Calculated properties

When the Zr_Ti defect in MgTiCu4 (F-43m, #216) (sublattice concentration 1/4) is calculated with r2SCAN, the density of states within about 0.4 eV of the Fermi energy is 0.580 states/eV per atom.
We ran PBEsol on CaCuBi(110) surface (F-43m, #216) (7.0 Å thin film) and found that its surface formation energy is 0.84 J m⁻².
When Al4B4P2Sb5As (P1, #1) is calculated with PET-MAD-S 1.6 (machine-learned potential), the arithmetic mean of the Voigt and Reuss shear moduli is 44.93 GPa, the E_VRH is 111.8 GPa, the Γ-point frequency of the computational cell's topmost phonon branch is 569.4 cm-1, the formation energy referenced to the Cm phases of Al2B2PAs3 and Al2B2PSb3 is 39.61 meV/atom, the Poisson's ratio (Voigt–Reuss–Hill average) is 0.244 and the empirically estimated Vickers hardness is 6.784 GPa.
We ran SevenNet-l3i5 (machine-learned potential) on Au5Ag4In2 (Pbam, #55) and found that its volume per atom is 19.2 Å³ per atom.
We ran OFR2 on SrBaCdPbTe4 (P-1, #2) (remark: doubtful: it includes the strain energy of another functional's geometry) and found that its formation energy referenced to the P2/m phases of SrBa2PbTe4 and SrCd2PbTe4 is 54.31 meV/atom.
We ran HSE06 on the (001) surface of MnFe4 (Fmmm) (9.9 Å film) (remark: doubtful) and found that its workfunction is 4.97 eV.
We ran Stillinger-Weber (force field) on Cd5SeTe4 (I-4m2, #119) and found that its softest optical mode frequency at q = 0 (negative if unstable) is 41.68 cm-1.
We ran PBEsol on Ba2P(110) surface (Fd-3m, #227) (11.6 Å thin film) and found that its surface formation energy is 0.50 J m⁻².
We ran SevenNet-l3i5 (machine-learned potential) on the (100) surface of YFeGe (I4/mmm) (4.0 Å film) and found that its surface formation energy is 1.41 J m⁻².
When Lu2Zr2O7(110) surface (C2/m, #12) (10.9 Å thin film) is calculated with HSE06, the surface formation energy is 1.20 J m⁻².
When Rb2CoO3(001) surface (Cmce, #64) (13.0 Å thin film) is calculated with r2SCAN (remark: not the ground state; doubtful: the cells may be in different spin or electronic states, so their differences needn't come from the stated change), the EA is 2.93 eV.
When the neutral Ge_Sc defect in Sc2HfPd3Ge3 (Amm2, #38) (supercell size: 36 atoms, reference: pure elements) is calculated with HSE06 (remark: doubtful: it includes the strain energy of another functional's geometry), the ΔE_f is 3.51 eV.
When MgSn2HgTe4 (P2/m) is calculated with BLYP, the density of states within about 0.4 eV of the Fermi energy is 0.266 states/eV per atom.
We ran PBEsol on Rb2AuBi (Cmcm, #63) and found that its heat of formation is -0.38 eV/atom.
When Cs4CrTe4 (I-42m) is calculated with BEEF-vdW (remark: doubtful: it includes the strain energy of another functional's geometry), the heat of formation is -0.82 eV/atom.
When ZrRhAu(110) surface (I4mm, #107) (12.1 Å thin film) is calculated with HSE06, the density of states within about 0.2 eV of the Fermi energy is 0.356 states/eV per atom.
When CaP2 (P21/m, #11) is calculated with PBEsol (remark: doubtful: the cells may differ in a second way, such as a distortion that only some of them made, so their differences needn't come from the stated change), the bulk modulus B is 56 GPa.
We ran r²SCAN+rVV10 on V5IrGa2 (I4/mmm, #139) (remark: doubtful: it includes the strain energy of another functional's geometry) and found that its heat of formation is -0.25 eV/atom.
We ran HISS on Nb4V2C3 (P31m) and found that its density of states within about 0.2 eV of the Fermi energy is 0.274 states/eV per atom.
We ran MACE-MPA-0 (machine-learned potential) on the Na_In defect in indium metal (Im-3m, #229) (sublattice concentration 1/32) and found that its substitution energy is -0.36 eV.
When the Ge_Sn defect (site 1 of 2) in BaSrSn2Se4 (P2/m, #10) (sublattice concentration 1/8) is calculated with WC (remark: doubtful: it includes the strain energy of another functional's geometry), the substitution energy is 0.86 eV.
We ran PET-OMat-S (machine-learned potential) on Tl5Cl3Br2 (C2/m, #12) and found that its heat of formation is -1.09 eV/atom.
We ran PET-MAD-S 1.6 (machine-learned potential) on Sc2HfZr3Zn6 (I4mm) and found that its bulk modulus B is 94 GPa.
When Fr2GeAs2 (Ibam, #72) is calculated with HSE06, the a-axis lattice constant is 7.859 Å, the length of lattice vector b is 14.95 Å, the c is 6.675 Å, the mass density is 5.661 g/cc, the mean nearest-neighbour (NN) spacing is 2.959 Å and the shortest nearest-neighbor distance is 2.472 Å.
When SrAgZn2In (Imm2, #44) is calculated with PBEsol, the bulk modulus B is 57 GPa.
When the Cu_Ni defect in Y3NiAl3 (P-1, #2) (sublattice concentration 1/4) is calculated with PBEsol, the a-axis lattice constant is 3.657 Å, the length of lattice vector b is 5.968 Å, the c is 14.75 Å, the average nearest-neighbor distance at the 8-coordinate dopant site is 2.713 Å and the lattice volume change on a per-atom basis is 0.458 %.
We ran SevenNet-l3i5 (machine-learned potential) on the Br_Cl defect (6-fold site) in CsLiCl2 (P4/nmm, #129) (sublattice concentration 1/16) and found that its substitution energy is 0.38 eV.
When Ti3GaC(110) surface (C2/m, #12) (11.8 Å thin film) is calculated with HSE06, the theoretical band gap E_g is 0.00 eV.
We ran HISS on AuCu3-type YbIn3(111) surface (10.5 Å thin film) (remark: doubtful) and found that its density of states within about 0.2 eV of the Fermi energy is 0.545 states/eV per atom.
We ran r2SCAN on V4Ru4Ir5(100) surface (I4/m, #87) (4.8 Å thin film) and found that its total magnetic moment per atom is 0.09 μB per atom.
When Ta7Nb7V7C13P (R3, #146) is calculated with PBEsol+DMFT, the max. long-lived d moment (PM state) is 0.223 Bohr magnetons and the largest equal-time local magnetic moment of any d shell is 1.772 Bohr magnetons.
When InSb-IV (Cmcm) is calculated with WC, the density of states within about 0.4 eV of the Fermi energy is 0.383 states/eV per atom.